First-principles data

the gas-phase reaction of Ti(CH3)Cl3 with (CH3)2NNH2 to form Ti(CH3N(CH3)NH)(CH3)Cl2 by proton transfer and HCl elimination was studied in transition-state theory with Eckart tunneling on CCSD(T)//ωB97X-D3(BJ) (remark: the same calculation in ωB97M-V missed its lab check on rates; its basis overbinds saddles with such heavy atoms, so the barrier is probably too low), where its log10 of the rate constant in cm³ molecule⁻¹ s⁻¹ (100 °C, high-pressure limit) equals -19.1, its log10 of the rate constant in cm³ molecule⁻¹ s⁻¹ (200 °C, high-pressure limit) equals -18.4, its log10 of the rate constant in cm³ molecule⁻¹ s⁻¹ (300 °C, high-pressure limit) equals -17.9 and its log10 of the rate constant in cm³ molecule⁻¹ s⁻¹ (400 °C, high-pressure limit) equals -17.6.

Within transition-state theory with Eckart tunneling on PBE0-D3(BJ)//ωB97X-D3(BJ), the gas-phase ligand exchange Cu(hfac)(cod) + BH3 → CuH(cod) + BH2OC(CF3)(CHC(CF3)(O)) (cod: 1,5-cyclooctadiene, hfac: hexafluoroacetylacetonate) (remark: not checked against measurements) is found to have a log10 of the rate constant in cm³ molecule⁻¹ s⁻¹ (100 °C, high-pressure limit) of -24.7, a log10 of the rate constant in cm³ molecule⁻¹ s⁻¹ (200 °C, high-pressure limit) of -22.3, a log10 of the rate constant in cm³ molecule⁻¹ s⁻¹ (300 °C, high-pressure limit) of -20.8 and a log10 of the rate constant in cm³ molecule⁻¹ s⁻¹ (400 °C, high-pressure limit) of -19.6.

the gas-phase ligand exchange MoI4 + SiH(CH3)3 → MoHI3 + SiI(CH3)3 was studied in transition-state theory with Eckart tunneling on ωB97M-V//ωB97X-D3(BJ) (remark: not checked against measurements), where its log10 of the rate constant in cm³ molecule⁻¹ s⁻¹ (100 °C, high-pressure limit) equals -24.9, its log10 of the rate constant in cm³ molecule⁻¹ s⁻¹ (200 °C, high-pressure limit) equals -22.7, its log10 of the rate constant in cm³ molecule⁻¹ s⁻¹ (300 °C, high-pressure limit) equals -21.3 and its log10 of the rate constant in cm³ molecule⁻¹ s⁻¹ (400 °C, high-pressure limit) equals -20.3.

Within transition-state theory with Eckart tunneling on PW6B95-D3(BJ)//ωB97X-D3(BJ), the gas-phase abstraction Ru(Me-amd)2(CO)2 + CH3 → Ru(CH3NC(CH3)NCH2)(Me-amd)(CO)2 + CH4 (Me-amd: N,N'-dimethylacetamidinate) (remark: not checked against measurements) is found to have a log10 of the rate constant in cm³ molecule⁻¹ s⁻¹ (100 °C, high-pressure limit) of -15.6, a log10 of the rate constant in cm³ molecule⁻¹ s⁻¹ (200 °C, high-pressure limit) of -15.2, a log10 of the rate constant in cm³ molecule⁻¹ s⁻¹ (300 °C, high-pressure limit) of -14.8 and a log10 of the rate constant in cm³ molecule⁻¹ s⁻¹ (400 °C, high-pressure limit) of -14.5.

the gas-phase abstraction Ru(cymene)(chd) + CH3 → Ru(cyclo[CH2CHCHCHCHCH])(cymene) + CH4 (chd: 1,3-cyclohexadiene, cymene: p-cymene) was studied in transition-state theory with Eckart tunneling on PW6B95-D3(BJ)//ωB97X-D3(BJ) (remark: not checked against measurements), where its log10 of the rate constant in cm³ molecule⁻¹ s⁻¹ (100 °C, high-pressure limit) equals -16.2, its log10 of the rate constant in cm³ molecule⁻¹ s⁻¹ (200 °C, high-pressure limit) equals -15.7, its log10 of the rate constant in cm³ molecule⁻¹ s⁻¹ (300 °C, high-pressure limit) equals -15.3 and its log10 of the rate constant in cm³ molecule⁻¹ s⁻¹ (400 °C, high-pressure limit) equals -15.0.

the homogeneous gas-phase protolytic reaction between GeH2I2 and HI producing GeHI3 and H2 was studied in transition-state theory with Eckart tunneling on r2SCAN-D4//ωB97X-D3(BJ) (remark: the same calculation in ωB97M-V missed its lab check on rates), where its log10 of the rate constant in cm³ molecule⁻¹ s⁻¹ (100 °C, high-pressure limit) equals -33.0, its log10 of the rate constant in cm³ molecule⁻¹ s⁻¹ (200 °C, high-pressure limit) equals -28.8, its log10 of the rate constant in cm³ molecule⁻¹ s⁻¹ (300 °C, high-pressure limit) equals -26.0 and its log10 of the rate constant in cm³ molecule⁻¹ s⁻¹ (400 °C, high-pressure limit) equals -24.0.

Within transition-state theory with Eckart tunneling on CCSD(T)//ωB97X-D3(BJ), the gas-phase oxidative addition MoI4 + H2 → MoH2I4 (remark: the same calculation in ωB97M-V missed its lab check on rates; in ωB97M-V at 300 °C it's limited by the product's own Gibbs energy, so only an upper bound; needs a change of spin, so may be far slower; may be far slower at low pressure; a path in another spin may be far faster; the path was sought to a higher form of the product, so it may be slower; its basis overbinds saddles with such heavy atoms, so the barrier is probably too low) is found to have a log10 of the rate constant in cm³ molecule⁻¹ s⁻¹ (100 °C, singlet path, high-pressure limit) of -25.0, a log10 of the rate constant in cm³ molecule⁻¹ s⁻¹ (200 °C, singlet path, high-pressure limit) of -22.2, a log10 of the rate constant in cm³ molecule⁻¹ s⁻¹ (300 °C, singlet path, high-pressure limit) of -20.4 and a log10 of the rate constant in cm³ molecule⁻¹ s⁻¹ (400 °C, singlet path, high-pressure limit) of -19.1.

Within transition-state theory with Eckart tunneling on PBE0-D3(BJ)//ωB97X-D3(BJ), SiH2I2 + Al(C2H5)3 → SiH2ICH2CH3 + Al(C2H5)2I (gas-phase ligand exchange) (remark: not checked against measurements) is found to have a log10 of the rate constant in cm³ molecule⁻¹ s⁻¹ (100 °C, high-pressure limit) of -22.1, a log10 of the rate constant in cm³ molecule⁻¹ s⁻¹ (200 °C, high-pressure limit) of -20.9, a log10 of the rate constant in cm³ molecule⁻¹ s⁻¹ (300 °C, high-pressure limit) of -20.0 and a log10 of the rate constant in cm³ molecule⁻¹ s⁻¹ (400 °C, high-pressure limit) of -19.4.